[r²SCAN] Rh2SiSb (Pmn21): interband ε2 (0.5 eV) = 3.6, interband ε2 (0.75 eV) = 7.4, interband ε2 (1 eV) = 11, interband ε2 (1.25 eV) = 14, interband ε2 (1.5 eV) = 15, interband ε2 (2 eV) = 20
[r²SCAN] PtIrY2Si4 (Amm2): interband ε2 (0.5 eV) = 46, interband ε2 (0.75 eV) = 38, interband ε2 (1 eV) = 28, interband ε2 (1.25 eV) = 20, interband ε2 (1.5 eV) = 18, interband ε2 (2 eV) = 13